DFT results

* rhombohedral BiI6Sb (#146): GGA-PBEsol (remark: doubtful: it includes the strain energy of another functional's geometry) BiI3–SbI3 mixing energy (R-3 endmembers as reference) 0.378 meV/atom